Ba4PtO6 (space group No. 167) was studied in r²SCAN, where its electron effective mass equals 2.20 m_e.
Within r²SCAN, MnCu7Zn4 (space group No. 2) is found to have a resistivity times mean free path along worst axis of 18.3 ×10⁻¹⁶ Ω m².